Calculated properties

HSE06, as a correction to r2SCAN+rVV10 predicts that monoclinic KTlO(100) (space group #12) has an ionization energy of the lowest-energy surface (HSE06) of 3.94 eV and an EA (HSE06) of 2.06 eV.
r2SCAN predicts that rhombohedral La2GeS (space group #166) has a ρ_calc of 5.55 g/cm3, an E_compound − E_competing phases of 35 meV/atom, a crystal binding energy relative to isolated atoms of 5.39 eV atom⁻¹ and a N(E_F) of 0.21 per eV per atom.
r2SCAN+rVV10 gives rhombohedral Ca2PdZn (space group #160) a ρ_calc of 3.71 g/cm3, an E_compound − E_competing phases of 59 meV/atom, a crystal binding energy relative to isolated atoms of 3.08 eV atom⁻¹ and a N(E_F) of 0.56 per eV per atom.
r2SCAN predicts that orthorhombic GaAlN2(110) (space group #33) has a surface energy per unit area of 2.17 J/m².
HSE06 gives Mg6Se5S (space group C2/m) a calculated E_g (direct) of 2.89 eV.
r2SCAN predicts that monoclinic YSc5N6(10-1) (space group #12) has a surface energy per unit area of 1.27 J/m².
RPBE gives the (100) surface of Ni2Zn3Ge (space group Fd-3m) (remark: on the Zn side of (100), next to Ni and Zn) a RPBE energy barrier for dissociative chemisorption of N2(g) of 3.20 eV, a RPBE energy of N2 fragments coadsorbed on neighboring sites of 2.17 eV and a RPBE transition-state energy for N2 dissociation of 3.197 eV.
r2SCAN predicts that triclinic TiBe8Sn7As12P4(210) (space group #1) has a surface energy per unit area of 0.87 J/m².
r2SCAN gives tetragonal TbCuAs2 (space group #129) an enthalpy of formation of -0.95 eV atom⁻¹.
r2SCAN+rVV10 gives CaAl2Si2-type BaMg2As2(10-12) a surface energy per unit area of 0.80 J/m².
r2SCAN predicts that the (110) surface of ZrSnO3 (space group I4/m) has a surface energy per unit area of 0.19 J/m².
RPA, on RPBE's structures predicts that B1 tantalum carbide(100) has an adsorption energy of CO in the random phase approximation of -0.57 eV.
DD-RSH-CAM gives trigonal KAlSiO4 (space group #159) a calculated E_g of 9.34 eV.
r2SCAN gives orthorhombic Pr2Al2Ge (space group #71) (remark: 4f moments left out) a net spin moment of 0.15 μB per atom.
RPA, on RPBE's structures predicts that fcc copper(111) (remark: relaxed again to a volume 10% larger than its try's) has an adsorption energy of OH in the random phase approximation of -0.08 eV.
r2SCAN predicts that a neutral O vacancy (V_{O}) in tetragonal BaNd2CuO5 (space group #127) (remark: 4f moments left out) has a net magnetic moment of the vacancy supercell relative to the pristine supercell of -3.15 μB.